Experiment gives KTa0.5Nb0.5O3 (alloy) at ambient pressure a band gap of 3.6 eV. NbTaK2O6 (P4/mmm) (under 15 GPa pressure) was studied in HSE06@PBE, where its theoretical band gap equals 3.58 eV. AlIn2NSb2 (P3m1) (under 2 GPa pressure) was studied in PET-OMat-S (machine-learned potential), where its volume per atom equals 25.7 Å³/atom. W2TeO9 (Cmmm) was studied in HSE06@PBE, where its theoretical lowest direct band-gap energy E_dir equals 3.124 eV. WNb3Si8 (Immm) was studied in PBE, where its ρ equals 6.553 g cm⁻³, its mean NN distance equals 2.667 angstrom, its unit-cell edge length a equals 4.623 angstrom, its b-axis lattice constant equals 8.145 angstrom, its cell parameter along the c axis equals 9.250 angstrom and its mean bond length between the Nb site and its 10 nearest neighbours equals 2.693 angstrom. Within Stillinger-Weber (force field), CdZnSe2 (P-4m2) is found to have a K_0 of 59 GPa. ordered WS0.25Se1.75 (P3m1) (under biaxial strain of +2% in the (0001) plane) was studied in PBE+D3(BJ), where its volume per atom equals 20.1 Å³/atom. Experiment gives AlTa3C2 (P63/mmc) a = 3.09, c = 19.16 Å and a density of 12.2 g/cm³ (theoretical density from lattice parameters). Within PBE, AlTa3C2 MAX phase is found to have a unit-cell edge length a of 3.101 angstrom, a cell parameter along the c axis of 19.28 angstrom, a ρ of 12.28 g cm⁻³ and a mean NN distance of 2.310 angstrom. KSn2AsBr2 (P-6m2) was studied in PBEsol, where its volume per atom equals 30.0 Å³/atom. ScLiCs2Cl6 (R-3m) was studied in LDA, where its theoretical band gap equals 3.74 eV. Experiment gives Ga0.75Al0.25As (alloy, F-43m) a band gap of 1.81 eV (film, 300 K, direct, reflectivity). Ga3AlAs4 (Pm) (+2% biaxial strain in the (001) plane) was studied in HSE06@PBE, where its theoretical lowest direct band-gap energy E_dir equals 1.179 eV. Within r²SCAN, an atomically thin sheet of cobalt dioxide is found to have a net spin moment of 0.33 μ_B/atom. Within PBE+D3, 1T-tin(IV) selenide (+1.5% [11-20] uniaxial strain, lateral dimensions fixed) (remark: without LO-TO splitting) is found to have a highest Γ-point phonon frequency of 235 cm⁻¹. In the lab, unstrained Ti3C2Ge (MAX phase, P63/mmc) shows a band gap of 0 eV (a metal, no gap). Ti3C2Ge MAX phase (under biaxial strain of +1.5% in the (0001) plane) was studied in AM05, where its theoretical band gap equals 0.00 eV. AgNi2Pt6Fe3 (C2/m) (under biaxial strain of +2.4% in the (010) plane) was studied in EAM (force field), where its volume per atom equals 13.6 Å³/atom. Al5Ag (C2/m) was studied in PBE, where its volume per atom equals 16.7 Å³/atom. Within LDA, IrPtSi2 (Pmn21) is found to have a mean density of states in a window of roughly ±0.2 eV centred on E_F of 0.137 states/eV per atom. SnGeSi2O8 (Cmm2) (+1.6% biaxial strain in the (100) plane) was studied in PBEsol+D3, where its harmonic average of the effective mass of holes over crystal directions equals 1.422 m_0. WPtPd (Imm2) (-1.2% biaxial strain in the (001) plane) was studied in PET-OMAD-S (machine-learned potential), where its volume per atom equals 14.5 Å³/atom. VZrN2 (R-3m) (under 8 GPa pressure) was studied in r²SCAN, where its ΔV/V equals -2.684 %. In2BAlN4 (Cm) was studied in PBE, where its ρ equals 5.628 g cm⁻³, its mean NN distance equals 1.815 angstrom, its unit-cell edge length a equals 11.74 angstrom, its b-axis lattice constant equals 3.257 angstrom, its cell parameter along the c axis equals 5.645 angstrom and its β angle of the conventional unit cell equals 117.9 °. HfTiSr2O6 (P4/mmm) was studied in revPBE, where its ΔE_f equals -3.21 eV per atom. MoHfN2 (Pnnm) was studied in PBEsol, where its unit-cell edge length a equals 5.028 angstrom, its b-axis lattice constant equals 5.736 angstrom, its cell parameter along the c axis equals 2.968 angstrom, its ρ equals 11.74 g cm⁻³, its mean NN distance equals 2.216 angstrom and its minimum first-shell distance around N equals 2.215 angstrom. Within LDA, ordered W0.125Mo0.875 (P2/m) (under biaxial strain of +2.4% in the (100) plane) is found to have a theoretical band gap of 0.00 eV. Within r²SCAN, ordered Hf0.75Zr0.25O2 (Amm2) (under biaxial strain of +1.6% in the (100) plane) is found to have a longest Hf–neighbour distance in the first coordination sphere of 2.065 angstrom and a strain perpendicular to the (100) plane of -1.219 %. Co2NiSi6 (P-3m1) (-3.6% biaxial strain in the (0001) plane, other dimensions held) was studied in GFN1-xTB (tight binding) (remark: without LO-TO splitting), where its highest Γ-point phonon frequency equals 432 cm⁻¹. Within AM05, TaVC2 (I4_1/amd) is found to have a mean density of states in a window of roughly ±0.2 eV centred on E_F of 0.487 states/eV per atom. Within PBEsol, InAl3B2N6 (Cm) is found to have a ρ of 3.570 g cm⁻³, a mean NN distance of 1.667 angstrom, a unit-cell edge length a of 14.52 angstrom, a b-axis lattice constant of 2.792 angstrom, a cell parameter along the c axis of 7.993 angstrom and a β angle of the conventional unit cell of 120.0 °. ordered AlP0.25As0.75 (Cm) was studied in PBE+D3(BJ) (remark: doubtful), where its electron band mass equals 0.32 m_0. Within r²SCAN, Bi2Ag3In2 (C2/m) (remark: doubtful: it includes the strain energy of another functional's geometry) is found to have a ΔE_f of 0.12 eV per atom. Sn2Cu3Ag2Pd (Pm) (-1.6% [100] uniaxial strain) was studied in LDA, where its volume per atom equals 15.2 Å³/atom. Within r²SCAN, V2InNaO6 (C2/c) is found to have a maximum spin magnetic moment on a single atom of 0.000 μ_B. Within PBE, Nb2CSi (Pmmn) (under 12 GPa pressure) is found to have a unit-cell edge length a of 3.057 angstrom, a b-axis lattice constant of 4.685 angstrom, a cell parameter along the c axis of 7.509 angstrom, a ρ of 6.976 g cm⁻³, a mean NN distance of 2.219 angstrom and a minimum first-shell distance around Nb of 2.096 angstrom.